Computed values

r2SCAN, with independent particles run on PdCu4 (No. 84) finished: k (film, λ = 193 nm) = 1.62, Re(ñ) of the film at 193 nm = 1.13
r2SCAN+rVV10, with independent particles run on Hf2ZrO (No. 9) finished: k (film, λ = 193 nm) = 1.82, Re(ñ) of the film at 193 nm = 1.64, thickness giving an optical density (OD) of 3 at a wavelength of 193 nm = 59 nm
r2SCAN+rVV10 with the gap of HSE06, with independent particles run on KErTe2 (No. 166) finished: k (film, λ = 193 nm) = 1.80, Re(ñ) of the film at 193 nm = 2.39
r2SCAN+rVV10, with independent particles run on SbTe2Se6 (No. 12) finished: k (film, λ = 193 nm) = 1.97, Re(ñ) of the film at 193 nm = 0.69